First-principles data

At the r²SCAN level, Zr3ScSb2 (space group I4mm) shows a highest phonon frequency of 250 cm-1, a mean phonon frequency of 152 cm-1, a Debye temperature of the mean phonon frequency of 291 K, a widest phonon gap of 0 cm-1, a zero point energy of 28.2 meV/atom and an isochoric specific heat at 298 K of 0.253 J/(g K).
According to r2SCAN+rVV10, CuPt-ordered InAs0.5P0.5 has a highest phonon frequency of 330 cm-1, a highest longitudinal phonon frequency at gamma of 329 cm-1, a mean phonon frequency of 176 cm-1, a Debye temperature of the mean phonon frequency of 338 K, a widest phonon gap of 58 cm-1 and a zero point energy of 32.8 meV/atom.
According to r²SCAN, NdCuO2 (space group R-3m) has a highest phonon frequency of 722 cm-1 and a highest longitudinal phonon frequency at gamma of 710 cm-1.
At the r2SCAN+rVV10 level, C10H20CaN2O8S2 (space group P-1) shows a highest phonon frequency of 3428 cm-1, a highest longitudinal phonon frequency at gamma of 3428 cm-1, a mean phonon frequency of 1136 cm-1, a Debye temperature of the mean phonon frequency of 2179 K, a widest phonon gap of 1341 cm-1 and a zero point energy of 211.2 meV/atom.
According to r²SCAN, Ir2CaBa3O9 (space group C2/c) (remark: may be too low, without LO-TO splitting) has a highest phonon frequency of 781 cm-1.
According to r²SCAN, CrFeSr2AsO3 (space group P4/nmm) has a highest phonon frequency of 699 cm-1, a highest longitudinal phonon frequency at gamma of 694 cm-1, a mean phonon frequency of 262 cm-1, a Debye temperature of the mean phonon frequency of 503 K, a widest phonon gap of 16 cm-1 and a zero point energy of 48.8 meV/atom.
According to r2SCAN+rVV10, HgC4N2H4Cl2 (space group Imma) has a highest phonon frequency of 3232 cm-1, a mean phonon frequency of 904 cm-1, a Debye temperature of the mean phonon frequency of 1735 K, a widest phonon gap of 1595 cm-1, a zero point energy of 168.2 meV/atom and an isochoric specific heat at 298 K of 0.456 J/(g K).
According to r2SCAN+rVV10, ZnAs2O4 (space group P21/c) has a highest phonon frequency of 803 cm-1, a mean phonon frequency of 347 cm-1, a Debye temperature of the mean phonon frequency of 667 K, a widest phonon gap of 80 cm-1, a zero point energy of 64.6 meV/atom and an isochoric specific heat at 298 K of 0.480 J/(g K).
According to r2SCAN+rVV10, ordered Sr0.2Ca0.8Te (space group I4/mmm) has a highest phonon frequency of 222 cm-1, a highest longitudinal phonon frequency at gamma of 222 cm-1, a mean phonon frequency of 119 cm-1, a Debye temperature of the mean phonon frequency of 229 K, a widest phonon gap of 0 cm-1 and a zero point energy of 22.2 meV/atom.
According to r²SCAN, ZrSi2 (space group Cmcm) has a highest phonon frequency of 455 cm-1, a mean phonon frequency of 257 cm-1, a Debye temperature of the mean phonon frequency of 494 K, a widest phonon gap of 0 cm-1, a zero point energy of 47.9 meV/atom and an isochoric specific heat at 298 K of 0.443 J/(g K). As measured, it has a Debye temperature of 678 K.
At the r²SCAN level, Sn2Co (space group I4/mcm) shows a highest phonon frequency of 225 cm-1, a mean phonon frequency of 131 cm-1, a Debye temperature of the mean phonon frequency of 252 K, a widest phonon gap of 0 cm-1, a zero point energy of 24.4 meV/atom and an isochoric specific heat at 298 K of 0.244 J/(g K).
According to r²SCAN, Ga2SrS4 (space group Fddd) has a highest phonon frequency of 409 cm-1, a mean phonon frequency of 210 cm-1, a Debye temperature of the mean phonon frequency of 402 K, a widest phonon gap of 34 cm-1, a zero point energy of 39.0 meV/atom and an isochoric specific heat at 298 K of 0.443 J/(g K).